First-principles data

Formula; Space group; System; Functional; Result
cubic IrRuCuAl; F-43m; -; PBEsol+DMFT; "largest lasting magnetic moment of any d shell in the paramagnetic regime 0.292 Bohr magnetons; maximum short-time (τ = 0) d-shell moment 1.493 Bohr magnetons; quasi-particle mass in units of the bare band mass 1.186"
tetragonal Ru2GaAl; P4/mmm; -; PBEsol+DMFT; "largest lasting magnetic moment of any d shell in the paramagnetic regime 0.147 Bohr magnetons; maximum short-time (τ = 0) d-shell moment 1.439 Bohr magnetons; quasi-particle mass in units of the bare band mass 1.215"
Ni9GaGe2; P-3m1; -; PBEsol+DMFT; "largest lasting magnetic moment of any d shell in the paramagnetic regime 0.128 Bohr magnetons; maximum short-time (τ = 0) d-shell moment 1.010 Bohr magnetons; quasi-particle mass in units of the bare band mass 1.608"
cubic Rb2PdAuF6; Fm-3m; -; PBEsol+DMFT; "largest lasting magnetic moment of any d shell in the paramagnetic regime 1.144 Bohr magnetons; maximum short-time (τ = 0) d-shell moment 1.568 Bohr magnetons; quasi-particle mass in units of the bare band mass 3.372"
tetragonal Ni2In2SnSb; P-4m2; constrained to the Au2In2SnSb lattice; PBEsol+DMFT; "largest lasting magnetic moment of any d shell in the paramagnetic regime 0.086 Bohr magnetons; maximum short-time (τ = 0) d-shell moment 0.984 Bohr magnetons; quasi-particle mass in units of the bare band mass 1.294"
trigonal V2CN; P3m1; -; PBEsol+DMFT; "largest lasting magnetic moment of any d shell in the paramagnetic regime 0.472 Bohr magnetons; maximum short-time (τ = 0) d-shell moment 1.802 Bohr magnetons; quasi-particle mass in units of the bare band mass 1.360"
Ni2AuGa; Cmmm; -; PBEsol+DMFT; "largest lasting magnetic moment of any d shell in the paramagnetic regime 0.088 Bohr magnetons; maximum short-time (τ = 0) d-shell moment 0.989 Bohr magnetons; quasi-particle mass in units of the bare band mass 1.478"
monoclinic VNO; P2_1/c; -; PBEsol+DMFT; "largest lasting magnetic moment of any d shell in the paramagnetic regime 0.000 Bohr magnetons; maximum short-time (τ = 0) d-shell moment 1.511 Bohr magnetons"
cubic Fe3Ge; Fm-3m; ε = +2.4% along [111], all other strain components zero; PBEsol+DMFT; "largest lasting magnetic moment of any d shell in the paramagnetic regime 2.425 Bohr magnetons; maximum short-time (τ = 0) d-shell moment 2.662 Bohr magnetons"
orthorhombic TiAl3; Fmmm; -; PBEsol+DMFT; "largest lasting magnetic moment of any d shell in the paramagnetic regime 0.135 Bohr magnetons; maximum short-time (τ = 0) d-shell moment 1.670 Bohr magnetons; quasi-particle mass in units of the bare band mass 1.138"
cubic HfFeIrIn; F-43m; (110) plane strained biaxially by -1.2%; PBEsol+DMFT; "largest lasting magnetic moment of any d shell in the paramagnetic regime 0.384 Bohr magnetons; maximum short-time (τ = 0) d-shell moment 1.752 Bohr magnetons; quasi-particle mass in units of the bare band mass 1.635"
rhombohedral La2RuZn3; R-3m; -; PBEsol+DMFT; "largest lasting magnetic moment of any d shell in the paramagnetic regime 0.129 Bohr magnetons; maximum short-time (τ = 0) d-shell moment 1.488 Bohr magnetons; quasi-particle mass in units of the bare band mass 1.062"